At the r²SCAN+rVV10 level, the reaction N(g) → N(surface) on N/Rh(100) with 3.5 N atoms nm⁻² adsorbed on the originally clean surface (1.15 nm² supercell) (remark: this method missed its lab check; its electronic state is in doubt) shows a mean reaction energy (from zero up to this coverage) of -5.50 eV.
At the r2SCAN level, an H atom (of a hydroxyl; nearest O at 1.025 and 1.43 Å; its O has In at 2.04 Å (which has 6 O), In at 2.10 Å (6 O)) at interstitial H (charge -1; as a hydroxyl; nearest metals Zn at 2.5 Å, In at 2.5 Å, In at 2.7 Å, In at 2.8 Å and In at 3.0 Å) in amorphous In-Ga-Zn-O (In:Ga:Zn = 4:1:1) (remark: such values missed their lab check, which had only other elements; a learned potential made the glass; metals trap two of the electrons, and in HSE06 such forms are almost never as stable as charge +1; includes a lasting rearrangement of the glass) shows a quadrupole coupling C_Q of ²H of 0.140 MHz and a field-gradient asymmetry η of 0.08.
According to transition-state theory with Eckart tunneling on PBE0-D3(BJ)//ωB97X-D3(BJ), the gas-phase ligand exchange Ru(MeCp)2 + AlCl3 → Ru(MeCp)Cl + Al(MeCp)Cl2 (remark: not checked against measurements; in ωB97M-V at 300 °C it's limited by the products' separation, so only an upper bound) has a log10 of the rate constant in cm³ molecule⁻¹ s⁻¹ (100 °C, high-pressure limit) of -39.8, a log10 of the rate constant in cm³ molecule⁻¹ s⁻¹ (200 °C, high-pressure limit) of -33.0, a log10 of the rate constant in cm³ molecule⁻¹ s⁻¹ (300 °C, high-pressure limit) of -28.5 and a log10 of the rate constant in cm³ molecule⁻¹ s⁻¹ (400 °C, high-pressure limit) of -25.4.
According to one-shot HSE06 on r²SCAN+rVV10 orbitals and geometries, a freestanding Hf₀.₅Zr₀.₅O₂ membrane with (211) faces and 5 cation layers, derived from the antipolar orthorhombic Pbca polymorph (orientation referred to a 10.0 Å × 5.2 Å × 5.1 Å cell, cation planes alternately Hf and Zr, 4 surface O replaced 1:1 with NH per 90 Å² on each face) (remark: this method missed its lab check; sensitive to the arrangement of H; the k-mesh can miss a band edge) has an ionisation energy (from the bulk band edge, face with the higher vacuum level) of 7.35 eV and an ionisation energy (from the bulk band edge, face with the lower vacuum level) of 7.30 eV.
At the PBEsol molecular dynamics level, one impact of a neutral 15 eV Ar atom on F-modified Si(100) (13.5 F nm⁻² added to the bare p(2×2) buckled-dimer reconstruction) (normal incidence, impact parameter 0.72 Å to F (1.0 Å above the top) and 1.81 Å to Si (0.2 Å below the top), slab at 0 K) (remark: not checked against measurements; one trajectory, not a mean) shows a number of the slab's bonds left broken (between the atoms that remain, after relaxing) of 3 and a number of new bonds in the slab (between the atoms that remain, after relaxing) of 3.
At the r²SCAN molecular dynamics level, one impact of a neutral 75 eV Ar atom on reconstructed, unterminated β-Si₃N₄(0001) slab (perpendicular impact aimed 0.1 Å from the highest Si atom, trajectory 0.10 Å from an Si lying 0.6 Å below the top and 1.66 Å from an N at the top, slab temperature 0 K, depth increasing into the slab from zero at the host's highest atom, negative above it) (remark: one trajectory, not a mean) shows a distance from the projectile to its nearest atom (at 0.7 fs) of 3.58 Å, a distance from the projectile to its nearest atom (at 4.1 fs) of 3.02 Å, a distance from the projectile to its nearest atom (at 7.5 fs) of 2.48 Å, a distance from the projectile to its nearest atom (at 11 fs) of 1.84 Å, a distance from the projectile to its nearest atom (at 14.7 fs) of 1.28 Å and a distance from the projectile to its nearest atom (at 15.7 fs) of 1.23 Å.
At the r²SCAN+rVV10 level, Sb adatom at a close-packed Cu(100) step (remark: not checked against measurements) shows an adsorption energy at the step's foot, from the free atom (negative if bound) of -4.225 eV.
At the HSE06-D3(BJ)//r²SCAN+rVV10 level, the reaction O-H* + SiH2(NEt2)2 → O-SiH2(NEt2)* + HNEt2 (first ligand exchange) on hydroxylated monoclinic HfO2(-111), with 2.3 terminal OH and 2.3 bridging OH per nm² (1.31 nm² cell) (remark: r2SCAN+rVV10 missed its lab check on barriers; a barrierless path may exist; a higher saddle may lie on the way; a lower path may exist; the reference surface relaxed to a lower form) shows an activation barrier (from the adsorbed state) of 0.40 eV and a transition-state energy (relative to the separated reactants) of -1.12 eV.
At the ωB97M-V/SMD//B3LYP-D4 level, the intermediate along the H₃O⁺-driven acid-hydrolysis pathway for cleaving the Si-N linkage of SiF₃-N(CH₃)₂ (cluster model for SiCN) in aqueous medium (3 further explicit waters, etchant at 1 mol/L, associative path; at this point: adduct) shows a Si-N Wiberg bond order (bond to the leaving group) of 0.45, an intrinsic atomic orbital charge on the central Si of 2.01 e, an intrinsic atomic orbital charge on the leaving N of -0.49 e and a Si-O Wiberg bond order (new bond) of 0.69.
At the rev-vdW-DF2 on r²SCAN+rVV10 geometries level, the reaction B-N + HBr → B-Br + H-N of one molecule with one B-N bond in a-SiBCN containing 8 at.% H (Si₂₈B₂₄N₅₄C₈H₁₀ cell) (averaged over 3 representative bonds) (remark: the same calculation in r2SCAN+rVV10 missed its lab check on reaction energies; the glass is a bond-switching model; this glass's gap and easiest reactions may be those of defects; many such bonds gave no path; at some sites the attacked bond doesn't fully break) shows a reaction energy (from the free gas and the empty glass, negative if favourable) of 0.24 eV.
At the PBEsol on rescaled r²SCAN geometries level, an isolated 0.39 nm thick (010) slab of Cu₃Al [Pmmn] (3-layer slab with symmetric mixed Al/Cu termination, a shorter than b, T = 300 K, transport along [100]) (remark: not checked against measurements) shows a ballistic conductance per width of 6.35 G₀/nm, a ballistic conductance per cross-sectional area of 1.28 ×10¹⁵ S/m², a ratio to the bulk's ballistic conductance per area of 1.21 and a ratio to the bulk's conductivity (at the same constant relaxation time) of 1.05.
According to r²SCAN ΔSCF on r²SCAN+rVV10 geometries, a surface Ga atom (bonded to 3 As, and to C of the adsorbate; 0.1 Å below the adsorbate-free surface's top heavy atom) beside the adsorbed product of the step AlMe3 → AlMe2* + Me* on clean GaAs(110) (at a coverage of 0.74/nm²) (remark: its lab check passed, but had no case like this; its calibration, in a metal, may not carry over; the product may have lower forms) has a core-level Ga 2p3/2 binding energy (from the vacuum level of the adsorbate-free surface, calibrated to one measured line) of 1121.48 eV.
According to rev-vdW-DF2, adsorbed CH₃CH₂C on θ-CuAl₂(101) with mixed Al/Cu termination has a net Bader charge on the adsorbate of -1.53 e, a work function change on adsorption (one adsorbate per 1.41 nm²) of -0.14 eV and a highest harmonic wavenumber of the adsorbate of 3003 cm-1.
According to PBEsol on HSE06 geometries, the (S_C–v_Si) defect complex in 4H-SiC [P6₃mc] (4H polytype, charge +1, spin 3/2, on the hexagonal site of Si and the quasi-cubic site of C, about Cs symmetry, nucleus: S with 3 Si at 2.19 to 2.20 Å, part of the defect, 3.01 Å from the atom with the most spin) (remark: a state with opposed spins is lower; the ground state is unsure) has a quadrupole coupling eQVzz/h of ³³S of 5.89 MHz and a net spin on the atom (in its Voronoi cell) of 0.120 electrons.
According to r²SCAN+rVV10//rev-vdW-DF2, a CH₂CHCCH surface species on C54-TiSi₂(131) with Si and Ti in the outermost layer (axis lengths a < b < c) (remark: the same calculation in rev-vdW-DF2 missed its lab check on binding energies) has a harmonic free energy of adsorption at 10 Pa (200 °C) of -2.30 eV, a harmonic free energy of adsorption at 10 Pa (300 °C) of -2.00 eV and a harmonic free energy of adsorption at 10 Pa (400 °C) of -1.70 eV.
According to r2SCAN, CdSe:In (wurtzite, P6₃mc) with In replacing 2.78% of the Cd atoms (4.9×10²⁰ cm⁻³) (periodically arranged neutral impurities, cell dimensions from r2SCAN+rVV10 for the undoped crystal, no spin-orbit interaction) (remark: the same calculation in HSE06 missed its lab check) has a rise of the absorption edge (undoped host with as many electrons in rigid bands) of 1.240 eV, an optical effective mass (undoped host with as many electrons in rigid bands) of 0.333 m_e and a unscreened plasma energy (undoped host with as many electrons in rigid bands) of 1.42 eV.